Simulation summary

Within ωB97M-V//ωB97X-D3(BJ), the gas-phase dissociative electron attachment e⁻ + RuCpMe → RuCp + CH3⁻ (remark: not checked against measurements) is found to have a thermochemical threshold at 0 K of 2.83 eV.

the gas-phase dissociative electron attachment e⁻ + Zr(NMe2)(OH)2 → Zr(OH)2 + NMe2⁻ was studied in ωB97M-V//ωB97X-D3(BJ) (remark: not checked against measurements; a ground state's spin is unsure), where its thermochemical threshold at 0 K equals 3.58 eV.

Within B2GP-PLYP-D3(BJ)//ωB97X-D3(BJ), the gas-phase dissociative electron attachment e⁻ + SnMeCl → SnMe⁻ + Cl (remark: not checked against measurements) is found to have a thermochemical threshold at 0 K of 3.13 eV.

the gas-phase dissociative electron attachment e⁻ + Cu(acac)(CNMe) → Cu(acac) + CNMe⁻ (as loosely held pieces) (CNMe: methyl isocyanide, acac: acetylacetonato) was studied in PBE0-D3(BJ)//ωB97X-D3(BJ) (remark: not checked against measurements), where its thermochemical threshold at 0 K equals 2.18 eV.

Within B2GP-PLYP-D3(BJ)//ωB97X-D3(BJ), the gas-phase dissociative ionization e⁻ + HfMe(NMe2)2 → HfMe(NMe2) + NMe2⁺ + 2 e⁻ (remark: not checked against measurements; the spin-orbit correction may lower a closed shell slightly too much; a ground state's spin is unsure; the ion is taken intact, though it has a lower isomer) is found to have a thermochemical threshold at 0 K of 12.72 eV.

Within r²SCAN-D4//ωB97X-D3(BJ), the EI fragmentation of gaseous Zn(CF$_{3}$) to Zn⁺ (Zn(CF$_{3}$) + e⁻ → Zn⁺ + CF$_{3}$ + 2e⁻) (remark: not checked against measurements) is found to have a thermochemical threshold at 0 K of 10.18 eV.

the gas-phase electron-impact dissociative ionization PtF$_{6}$ + e⁻ → F⁺ + PtF$_{5}$ + 2e⁻ was studied in B2GP-PLYP-D3(BJ)//ωB97X-D3(BJ) (remark: not checked against measurements), where its thermochemical threshold at 0 K equals 19.60 eV.

the gas-phase dissociative electron attachment e⁻ + GeH3Et → GeH2Et + H⁻ was studied in r²SCAN-D4//ωB97X-D3(BJ) (remark: not checked against measurements), where its thermochemical threshold at 0 K equals 2.79 eV.

Within PBE0-D3(BJ)//ωB97X-D3(BJ), the gas-phase dissociative ionization e⁻ + InH(OEt) → InH + OEt⁺ (rearranged) + 2 e⁻ (remark: not checked against measurements) is found to have a thermochemical threshold at 0 K of 8.13 eV.

Within CCSD(T)//ωB97X-D3(BJ), electron-induced heterolytic cleavage of gas-phase InBr into the In cation and the Br anion (remark: not checked against measurements) is found to have a thermochemical threshold at 0 K of 6.31 eV.

Within ωB97M-V//ωB97X-D3(BJ), the gas-phase dissociative ionization e⁻ + Zr(NMe2)2 → Zr(NMe2) + NMe2⁺ + 2 e⁻ (remark: not checked against measurements; a ground state's spin is unsure; spin-contaminated; the ion is taken intact, though it has a lower isomer) is found to have a thermochemical threshold at 0 K of 12.57 eV.

the gas-phase dissociative electron attachment e⁻ + SnMe2F → SnMeF⁻ + CH3 was studied in CCSD(T)//ωB97X-D3(BJ) (remark: not checked against measurements), where its thermochemical threshold at 0 K equals 0.36 eV.

Within r²SCAN-D4//ωB97X-D3(BJ), the gas-phase dissociative ionization e⁻ + ZrCpCl3 → ZrCl3 + Cp⁺ + 2 e⁻ (remark: not checked against measurements) is found to have a thermochemical threshold at 0 K of 12.23 eV.

Within B2GP-PLYP-D3(BJ)//ωB97X-D3(BJ), the gas-phase dissociative ionization e⁻ + RuH(PF3)2 → Ru(PF3)2 + H⁺ + 2 e⁻ (remark: not checked against measurements; a ground state's spin is unsure) is found to have a thermochemical threshold at 0 K of 16.39 eV.

the gas-phase dissociative ionization e⁻ + TaEt → Ta⁺ + C2H5 + 2 e⁻ was studied in r²SCAN-D4//ωB97X-D3(BJ) (remark: not checked against measurements; an atom's spin-orbit lowering may be too small), where its thermochemical threshold at 0 K equals 9.56 eV.

Within PBE0-D3(BJ)//ωB97X-D3(BJ), the gas-phase dissociative ionization e⁻ + GaMe2(OSiMe3) → GaMe(OSiMe3) + CH3⁺ + 2 e⁻ (remark: not checked against measurements) is found to have a thermochemical threshold at 0 K of 13.07 eV.

the gas-phase dissociative electron attachment e⁻ + CH2C≡CH → CH2C + CH⁻ (parent molecule: propargyl radical) was studied in PBE0-D3(BJ)//ωB97X-D3(BJ) (remark: not checked against measurements), where its thermochemical threshold at 0 K equals 5.74 eV.

Within ωB97M-V//ωB97X-D3(BJ), the gas-phase dissociative ionization e⁻ + MgMe(OH) → Mg(OH)⁺ + CH3 + 2 e⁻ (remark: not checked against measurements) is found to have a thermochemical threshold at 0 K of 10.17 eV.

the gas-phase electron-impact dissociative ionization PtF$_{5}$ + e⁻ → F⁺ + PtF$_{4}$ + 2e⁻ was studied in r²SCAN-D4//ωB97X-D3(BJ) (remark: not checked against measurements), where its thermochemical threshold at 0 K equals 19.10 eV.

Within PBE0-D3(BJ)//ωB97X-D3(BJ), the gas-phase dissociative ionization e⁻ + SiMe2Br2 → SiMe2Br⁺ + Br + 2 e⁻ (remark: not checked against measurements) is found to have a thermochemical threshold at 0 K of 10.80 eV.

Within ωB97M-V//ωB97X-D3(BJ), the gas-phase dissociative electron attachment e⁻ + SnMeEt → SnEt + CH3⁻ (remark: not checked against measurements) is found to have a thermochemical threshold at 0 K of 2.33 eV.

dissociative electron ionisation of an isolated MoI$_{4}$ molecule into MoI$_{3}$⁺, atomic iodine and 2 outgoing electrons was studied in ωB97M-V//ωB97X-D3(BJ) (remark: not checked against measurements; includes a large, rough spin-orbit shift), where its thermochemical threshold at 0 K equals 10.51 eV.

the gas-phase dissociative electron attachment e⁻ + GaCl(OiPr) → GaCl⁻ + OiPr was studied in B2GP-PLYP-D3(BJ)//ωB97X-D3(BJ) (remark: not checked against measurements), where its thermochemical threshold at 0 K equals 1.48 eV.

dissociative ionization of gaseous Se(NH$_{2}$)$_{2}$ to Se(NH$_{2}$)⁺ + NH$_{2}$ + 2e⁻ by electron impact was studied in r²SCAN-D4//ωB97X-D3(BJ) (remark: not checked against measurements), where its thermochemical threshold at 0 K equals 10.74 eV.

the gas-phase dissociative electron attachment e⁻ + InH(OMe) → InH⁻ + OCH3 was studied in r²SCAN-D4//ωB97X-D3(BJ) (remark: not checked against measurements), where its thermochemical threshold at 0 K equals 1.42 eV.

the dissociative attachment process e + TiCl(OH) → Cl + Ti(OH)⁻ in the gas phase was studied in CCSD(T)//ωB97X-D3(BJ) (remark: not checked against measurements), where its thermochemical threshold at 0 K equals 4.44 eV.

the gas-phase dissociative electron attachment e⁻ + ZnEt(NH2) → Zn(NH2) + C2H5⁻ was studied in r²SCAN-D4//ωB97X-D3(BJ) (remark: not checked against measurements), where its thermochemical threshold at 0 K equals 3.17 eV.

the gas-phase dissociative ionization e⁻ + GeH2(vinyl) → GeH2 + C2H3⁺ + 2 e⁻ was studied in PBE0-D3(BJ)//ωB97X-D3(BJ) (remark: not checked against measurements), where its thermochemical threshold at 0 K equals 11.33 eV.

the loss of H⁻ from SiHClBr$_{2}$ on gas-phase electron attachment to leave neutral SiClBr$_{2}$ was studied in r²SCAN-D4//ωB97X-D3(BJ) (remark: not checked against measurements), where its thermochemical threshold at 0 K equals 2.89 eV.

Within r²SCAN-D4//ωB97X-D3(BJ), the gas-phase ion-pair formation e⁻ + Ni(EtCp)(OH) → Ni(EtCp)⁺ + OH⁻ + e⁻ (remark: not checked against measurements; a ground state's spin is unsure) is found to have a thermochemical threshold at 0 K of 9.13 eV.

Within CCSD(T)//ωB97X-D3(BJ), the loss of H⁻ from GeH$_{2}$FCl on gas-phase electron attachment to leave neutral GeHFCl (remark: not checked against measurements) is found to have a thermochemical threshold at 0 K of 2.83 eV.

Within B2GP-PLYP-D3(BJ)//ωB97X-D3(BJ), the EI fragmentation BaF + e⁻ → F⁺ + Ba + 2e⁻ in the gas phase (remark: not checked against measurements) is found to have a thermochemical threshold at 0 K of 23.26 eV.